Computed values

interstitial O near the interface of orthorhombic HfO2(100) on amorphous SiO2, 0.1 Å into the orthorhombic HfO2 from interface 1, bonded to 1 Hf + 1 O at charge +1, bonded to 1 Hf + 1 Si at charge -2 / HSE06 (remark: one site in one model; a metastable level; this method missed its lab check) / ε(0/-1) − E_VBM (orthorhombic HfO₂) 2.81 eV / EC − ε(0/-1) for orthorhombic HfO₂ 3.22 eV / E(0/-1) − EV, with EV of amorphous SiO₂ 3.37 eV / E_CBM(a-SiO₂) − ε(0/-1) 4.10 eV / ε(-1/-2) − E_VBM (orthorhombic HfO₂) 1.53 eV / EC − ε(-1/-2) for orthorhombic HfO₂ 4.50 eV